## GaAlO3 (Cm), +3% uniaxial strain along [001]
rev-vdW-DF2 results
hole mass (harmonic mean over directions): 3.187 m_e

## HfSc2MgO6 (Imm2)
GGA-PBEsol results
hole mass (harmonic mean over directions): 1.349 m_e

## Bi2LiNaO6 (R32)
GGA-PBEsol results
remark: doubtful
hole mass (harmonic mean over directions): 3.354 m_e

## Al3PAsSb (Imm2)
GGA-PBEsol results
hole mass (harmonic mean over directions): 0.242 m_e
shear modulus (Hill average): 36.59 GPa
Young's modulus (Hill average): 93.30 GPa
Poisson's ratio (Hill average): 0.275
Vickers hardness (empirical estimate): 5.525 GPa